formula & system & method & remark & result \\
\hline
isolated system of one neutral helium atom and one neutral rubidium atom & lowest electronic state found, head-on collision, by centre-of-mass energy & scalar-relativistic CCSD(T) & not checked against measurements & distance of closest approach (at 1 eV) 1.968 Å; distance of closest approach (at 3 eV) 1.646 Å; distance of closest approach (at 10 eV) 1.293 Å; distance of closest approach (at 30 eV) 0.954 Å; distance of closest approach (at 100 eV) 0.642 Å; distance of closest approach (at 300 eV) 0.4296 Å \\
isolated system of one neutral cesium atom and one neutral platinum atom & lowest electronic state found, head-on collision, by centre-of-mass energy & scalar-relativistic Hartree-Fock & not checked against measurements; lacks spin-orbit coupling, which matters here & distance of closest approach (at 1 eV) 2.213 Å; distance of closest approach (at 3 eV) 2.021 Å; distance of closest approach (at 10 eV) 1.787 Å; distance of closest approach (at 30 eV) 1.552 Å; distance of closest approach (at 100 eV) 1.280 Å \\
an isolated pair of neutral Zn and Sr atoms & lowest electronic state found, head-on collision, by centre-of-mass energy & scalar-relativistic LDA & not checked against measurements & distance of closest approach (at 1 eV) 2.494 Å; distance of closest approach (at 3 eV) 2.108 Å; distance of closest approach (at 10 eV) 1.678 Å; distance of closest approach (at 30 eV) 1.354 Å; distance of closest approach (at 100 eV) 1.053 Å; distance of closest approach (at 300 eV) 0.815 Å \\
isolated system of one neutral phosphorus atom and one neutral calcium atom & lowest electronic state found, head-on collision, by centre-of-mass energy & scalar-relativistic CCSD(T) & not checked against measurements & distance of closest approach (at 1000 eV) 0.4411 Å; distance of closest approach (at 3000 eV) 0.2825 Å \\
isolated system of one neutral vanadium atom and one neutral copper atom & lowest electronic state found, head-on collision, by centre-of-mass energy & scalar-relativistic PBE0 & not checked against measurements & distance of closest approach (at 1000 eV) 0.518 Å; distance of closest approach (at 3000 eV) 0.3593 Å \\
isolated system of one neutral magnesium atom and one neutral tin atom & lowest electronic state found, head-on collision, by centre-of-mass energy & scalar-relativistic ωB97M-V & not checked against measurements & distance of closest approach (at 1000 eV) 0.523 Å; distance of closest approach (at 3000 eV) 0.3523 Å \\
isolated system of one neutral tin atom and one neutral lead atom & lowest electronic state found, head-on collision, by centre-of-mass energy & scalar-relativistic Hartree-Fock & not checked against measurements; lacks spin-orbit coupling, which matters here & distance of closest approach (at 1 eV) 2.280 Å; distance of closest approach (at 3 eV) 2.124 Å; distance of closest approach (at 10 eV) 1.861 Å; distance of closest approach (at 30 eV) 1.585 Å; distance of closest approach (at 100 eV) 1.294 Å \\
isolated system of one neutral selenium atom and one neutral niobium atom & lowest electronic state found, head-on collision, by centre-of-mass energy & scalar-relativistic ωB97M-V & not checked against measurements & distance of closest approach (at 1 eV) 1.775 Å; distance of closest approach (at 3 eV) 1.718 Å; distance of closest approach (at 10 eV) 1.588 Å; distance of closest approach (at 30 eV) 1.393 Å; distance of closest approach (at 100 eV) 1.124 Å; distance of closest approach (at 300 eV) 0.867 Å \\